First-principles data

TlHgInCl$_6$ in P312, neutral interstitial Li, calculated in a cell of 27 atoms by hybrid DFT (HSE06) => computed widest gap near the Fermi level 2.969 eV, computed gap between filled and empty levels 0.000 eV
LaNi9In2 in P4/mbm by optPBE-vdW => magnetic moment 0.09 μB/atom
TaWS2Te2 in P-6m2 by DFT (LDA) => formation energy -0.65 eV/atom
SrY$_2$Al$_9$ in R$\bar{3}$m, neutral Sr-site vacancy, calculated in a cell of 48 atoms by DFT (LDA) => density of states within about 0.4 eV of the Fermi level 0.447 states/eV per atom
NbCoP(0 1 0) slab in Pnma, slab thickness = 7.1 Å by DFT (r2SCAN) => electron affinity 4.35 eV
MnFe$_3$Co$_3$Pt in P4mm, neutral Fe on the Pt site, calculated in a cell of 32 atoms by DFT-PBEsol (remark: not the ground state) => mean outward shift of the defect site's first shell of neighbours -0.045 Å, largest shift of a host atom 0.053 Å
TaP in I4$_1$md, S dopant on a P site, site fraction 1/18 by PET-OMAD-S+D3(BJ) (machine-learned potential) => substitution energy -0.29 eV
BaAu$_2$InBi in I$\bar{4}$m2, Cd dopant on an In site, site fraction 1/5 by r2SCAN+SOC => substitution energy 0.17 eV